First-principles data

r2SCAN ΔSCF on r2SCAN+rVV10 geometries run on surface-hydroxylated m-ZrO2(-111) (4.5 OH_br/nm²), S atom (bonded to H and C, and to Zr of the surface; donating an H bond to O) of intact adsorbed EtSH, coverage 0.75 per nm² (remark: not checked against measurements; at best metastable, as a reacted form is lower) finished: core-level S 2p3/2 binding-energy shift (relative to S bonded to H and C in gaseous EtSH) = -1.02 eV, initial-state part of the S 2p3/2 shift (relative to S bonded to H and C in gaseous EtSH) = 0.56 eV, final-state (screening) part of the S 2p3/2 shift (relative to S bonded to H and C in gaseous EtSH) = -1.58 eV
RPBE//rev-vdW-DF2 run on reaction Al(CH3CH(CH2)CH3)(acac)* → Al(acac)* + CH3CH(CH2)CH3* on Al-terminated θ-CuAl2(001), acac: acetylacetonate (remark: this method puts whole depositions too far uphill; the surface itself rearranges) finished: reaction energy (each species adsorbed separately) = 0.91 eV
r2SCAN-D4//ωB97X-D3(BJ) run on dissociative attachment process e + WCl2Br2 → Br + WCl2Br⁻ in the gas phase (remark: not checked against measurements) finished: thermochemical threshold energy at 0 K = 1.64 eV
HSE06 on r2SCAN+rVV10 geometries run on tetragonal (P42/nmc) Hf0.5Zr0.5O2 with W on 12.5% of the cation sites and compensating vacancies on 6.25% of the cation sites, stress-free, one quasi-random Zr14Hf12W4O64 cell (remark: the same calculation in r2SCAN+rVV10 missed its lab check; the polar phase is strongly distorted; the tetragonal cell is distorted, and is tetragonal only on average) finished: energy relative to the polar Pca21 phase = 12.4 meV per formula unit